We ran DFT-LDA on a Pd3Np(0001) slab in P6_3/mmc (slab thickness = 7.1 Å) and found that its net moment is 0.84 μB per atom.
We ran MACE-MPA-0 (machine-learned potential) on a Sn3Ba2O8(1 1 0) slab in C2/m (slab thickness = 17.1 Å) and found that its surface energy is 0.76 J/m².
When a Ru5V4Zr(1 1 0) slab in P4/mmm (slab thickness = 6.3 Å) is calculated with hybrid DFT (HSE06), the calculated band gap is 0.00 eV.
When B4PAs2Sb in R3m is calculated with PET-MAD-S 1.6 (machine-learned potential), the bulk modulus is 132 GPa.
When S substituting for Br (S_Br) (2-fold site) in PbAg2Br4 in C2/m (1-in-16 replacement) is calculated with DFT (r2SCAN), the substitution energy is 1.69 eV.
We ran r2SCAN+D3(BJ)-ATM on a neutral vacant Al site (Va_Al) (site 3 of 3) in Al4Pt3TiY2 in P-4m2 (supercell of 30 atoms) and found that its density of states within about 0.4 eV of the Fermi level is 0.657 states/eV per atom.
When H3OBr in R3m is calculated with HSE06+D3(BJ), the calculated widest gap near the Fermi level is 5.682 eV and the calculated gap between filled and empty levels is 5.682 eV.
When Ca3SbBr3 in Pm-3m is calculated with SevenNet-0 (machine-learned potential), the energy of formation is -1.75 eV per atom.
We ran r2SCAN+rVV10 on a SnInZn(1 1 0) slab in F-43m (slab thickness = 9.3 Å) (remark: doubtful) and found that its density of states within about 0.2 eV of the Fermi level is 0.447 states/eV per atom.
We ran optPBE-vdW on Ni4PtPd4Co4 in I4/m and found that its net moment is 0.88 μB per atom.
We ran hybrid DFT (HSE06) on an In4Cu5Ni3(10-10) slab in P-3m1 (slab thickness = 11.1 Å) and found that its density of states within about 0.2 eV of the Fermi level is 0.349 states/eV per atom.
When Al6Ag in R-3m is calculated with DFT (PBEsol), the density of states within about 0.2 eV of the Fermi level is 0.379 states/eV per atom, the shear modulus (Hill average) is 31.09 GPa, the Young's modulus (Hill average) is 83.60 GPa, the elastic constant C11 is 123.2 GPa, the elastic constant C12 is 67.38 GPa and the elastic constant C13 is 72.89 GPa.
When a neutral Fe-on-P antisite in ThFe4P12 in Im-3 (34-atom cell, from the pure elements) is calculated with hybrid DFT (HSE06) (remark: doubtful: it includes the strain energy of another functional's geometry), the defect formation energy is 3.51 eV.
We ran DFT (r2SCAN) on an In6Ni4La(0 0 1) slab in I-42m (slab thickness = 9.5 Å) and found that its mean distance to the nearest neighbour is 2.585 Å, its distance between the film's outermost nuclei is 8.678 Å and its shortest distance between two atoms is 2.501 Å.
When a Ni3Pd2GeSi3(0 1 0) slab in Amm2 (slab thickness = 5.4 Å) is calculated with DFT (PBEsol), the calculated band gap is 0.00 eV.
When GaOsCo3 in Cm is calculated with MACE-MPA-0 (machine-learned potential), the transverse speed of sound in a polycrystal is 2.651 km/s and the elastic Debye temperature is 384.6 K.
We ran DFT (r2SCAN) on Sb substituting for Bi (Sb_Bi) in BiPtSe in P2_13 (1-in-8 replacement) and found that its substitution energy is -0.24 eV.
When a neutral vacant Ni site (Va_Ni) in AuNi4Yb in F-43m (supercell of 24 atoms) is calculated with mBEEF (remark: doubtful; 4f moments left out), the net spin moment of the cell is 8.232 μB.
We ran DFT (PBEsol) on VZr2N3 in Immm and found that its volume is 10.9 Å³ per atom.
We ran WC on the (0001) surface of Sr3As2 (tristrontium diarsenide) in P-3m1 (slab thickness = 6.7 Å) and found that its ionization potential is 2.32 eV.
We ran DFT (PBEsol) on the (010) surface of RuNi4 in Immm (3.5 Å film) and found that its mean distance to the nearest neighbour is 2.395 Å, its distance between the film's outermost nuclei is 1.781 Å and its shortest distance between two atoms is 2.382 Å.
When ScAsS3 in P2_1/m is calculated with PET-MAD-S 1.6+D3(BJ) (machine-learned potential), the shear modulus (Hill average) is 19.11 GPa, the Young's modulus (Hill average) is 48.35 GPa, the highest zone-centre vibration of the computed cell is 363.5 cm⁻¹ and the Poisson's ratio (Hill average) is 0.265.
We ran hybrid DFT (HSE06) on Br substituting for Cl (Br_Cl) in elpasolite UNaCs2Cl6 (1-in-18 replacement) (remark: doubtful) and found that its calculated gap between filled and empty levels is 2.935 eV.
We ran DFT (PBEsol) on a PtTl2Cl4Br2(1 0 1) slab in I4/mmm (slab thickness = 22.8 Å) and found that its electron affinity is 5.29 eV.